{"formula": "ordered GaSe₀.₅S₀.₅", "sg": "R3̄m, #166", "case": "chlorine at the sulfur position, 1 out of 8", "xc": "r²SCAN+D3(BJ)", "remark": "doubtful: the moment doesn't fit the electron count, so bands are partly filled on this k-mesh", "net spin moment of the cell [μB]": 0.778, "largest spin moment on one atom [μB]": 0.050}
{"formula": "Te₂SeO₇", "case": "vanadium at the tellurium position in a sheet, 1 out of 8", "xc": "PBEsol", "net spin moment of the cell [μB]": 1, "largest spin moment on one atom [μB]": 0.698}
{"formula": "ordered Sn₀.₃₁₂₅Ge₀.₄₃₇₅Si₀.₂₅", "sg": "P3m1, #156", "case": "indium at the tin position (next to 4 Ge), 1 out of 15", "xc": "r²SCAN+rVV10", "remark": "doubtful", "net spin moment of the cell [μB]": 0.001, "largest spin moment on one atom [μB]": 0.000}
{"formula": "SnS₂", "sg": "I4₁/amd, #141", "case": "ruthenium at the tin position, 1 out of 8", "xc": "PBEsol", "remark": "doubtful: the moment doesn't fit the electron count, so bands are partly filled on this k-mesh", "net spin moment of the cell [μB]": 1.324, "largest spin moment on one atom [μB]": 0.639}
{"formula": "YGaF₆", "sg": "Fm3̄m, #225", "case": "neutral yttrium vacancy, 32 atoms/cell", "xc": "mTASK", "net spin moment of the cell [μB]": 3, "largest spin moment on one atom [μB]": 0.398}
{"formula": "VPd₁₄Ga", "sg": "P4/mmm, #123", "case": "neutral palladium vacancy (site 2 of 5), 32 atoms/cell", "xc": "r²SCAN+D3(BJ)-ATM", "remark": "doubtful", "net spin moment of the cell [μB]": 1.618}
{"formula": "Sr₂SnO₄", "sg": "P4₂/ncm, #138", "case": "tungsten at the tin position, 1 out of 4", "xc": "r²SCAN+rVV10", "net spin moment of the cell [μB]": 2, "largest spin moment on one atom [μB]": 1.010}
{"formula": "high-pressure clinoenstatite (MgSiO3)", "sg": "C2/c", "case": "Fe substituting for Si, 25% Fe", "xc": "LDA", "net spin moment of the cell [μB]": 4, "largest spin moment on one atom [μB]": 2.961}
{"formula": "K₂GeSe₃", "sg": "P1̄, #2", "case": "chlorine at the selenium position (site 1 of 3), 1 out of 18", "xc": "r²SCAN+rVV10", "net spin moment of the cell [μB]": 1, "largest spin moment on one atom [μB]": 0.206}
{"formula": "c-In₂O₃", "case": "chromium at the indium position (site 1 of 2), 1 out of 16", "xc": "TM", "net spin moment of the cell [μB]": 3, "largest spin moment on one atom [μB]": 2.818}
{"formula": "RhGaSe₃", "case": "zinc at the gallium position in a sheet, 1 out of 4", "xc": "LDA", "remark": "doubtful", "net spin moment of the cell [μB]": 0.438, "largest spin moment on one atom [μB]": 0.058}
{"formula": "monoclinic InVO4", "sg": "C2/m", "case": "Ir substituting for V (site 1 of 2), 1 in 4", "xc": "TASK", "net spin moment of the cell [μB]": 2, "largest spin moment on one atom [μB]": 1.119}
{"formula": "β-V2O5", "sg": "P21/m", "case": "K substituting for V (9-fold site), 1 in 8", "xc": "LDA+U", "net spin moment of the cell [μB]": 1.961, "largest spin moment on one atom [μB]": 0.888}
{"formula": "RbGd₂CuS₄", "sg": "Cmcm, #63", "case": "bromine at the sulfur position (next to 2 Cu), 1 out of 16", "xc": "r2SCAN", "remark": "doubtful", "net spin moment of the cell [μB]": 56.33, "largest spin moment on one atom [μB]": 7.014}
{"formula": "MnPd₂O₆", "sg": "P3̄1m, #162", "case": "neutral palladium vacancy, 27 atoms/cell", "xc": "rVV10", "net spin moment of the cell [μB]": 5, "largest spin moment on one atom [μB]": 1.539}
{"formula": "CsTaP2O8", "sg": "C2/m", "case": "Cl substituting for O (site 2 of 3), 1 in 24", "xc": "PBEsol", "net spin moment of the cell [μB]": 0.999, "largest spin moment on one atom [μB]": 0.163}